First-principles data

Formula & Symmetry & System & Theory & Result & experiment \\
\hline
Ba1 Lu2 O5 Zn1 & Immm, orthorhombic & no spin & DFT-PBE & mean atomic volume 13.8 A^3/atom & - \\
Gd8 H2 N4 O5 & R3m, rhombohedral & - & DFT-r2SCAN & calculated E$_{gap}$ 1.18 eV & - \\
Co2 Mn4 Ni1 Pd1 & P4/mmm, tetragonal & - & DFT-r2SCAN & net spin moment 2.28 μB/atom & - \\
Li1 Tc1 Ti2 & P4/mmm, tetragonal & - & DFT-r2SCAN & mean atomic volume 16.1 A^3/atom & - \\
β-silver(I) telluride & - & temperature: 300, doping: 20 & a constant relaxation time in r2SCAN with spin-orbit coupling & thermopower at 300 K for electron doping of 10²⁰ cm⁻³ within the constant scattering time approximation -69 uV/K; p-type Seebeck coefficient S (CRTA, p = 10²⁰ cm⁻³, T = 300 K) 96 uV/K & - \\
Mn4 N2 O1 & P4$_2$/nmc, tetragonal & - & DFT-r2SCAN & mean atomic volume 12.2 A^3/atom & - \\
Bi1 Ca1 Cs1 & Pnma, orthorhombic & - & r2SCAN+rVV10 & formation energy from the elements -0.87 eV atom⁻¹ & - \\
manganese monoxide & Pa-3, cubic & - & DFT-r2SCAN & formation energy from the elements -1.83 eV atom⁻¹ & MnO (cubic, Fm-3m): formation enthalpy -385.1 kJ/mol (298 K) \\
Ba3 Er4 O9 & R3, rhombohedral & - & PET-OMat, harmonic, on a structure that the potential relaxed and DFT didn't & frequency of the softest zone-centre optic mode with a machine-learning interatomic potential (negative when imaginary) 22 cm⁻¹; ω$_{max}$(Γ) (MLIP, no LO-TO splitting) 651 cm⁻¹; minimum phonon frequency over cell-doubling q-points with a machine-learned interatomic potential (negative values denote imaginary frequencies) -6 cm⁻¹; phonon ω$_{max}$ (MLIP) 652 cm⁻¹ & - \\
As1 Fe2 O5 & C2/c, monoclinic & - & DFT-HSE06 & formation energy from the elements -1.54 eV atom⁻¹ & - \\
Y2NiIr6 & R-3m & - & DFT-r2SCAN & shear modulus of elasticity 87 GPa; modulus of elasticity in tension 233 GPa & - \\
potassium sulphite & P-3m1, trigonal & - & DFT-r2SCAN & net spin moment 0.00 μB/atom & - \\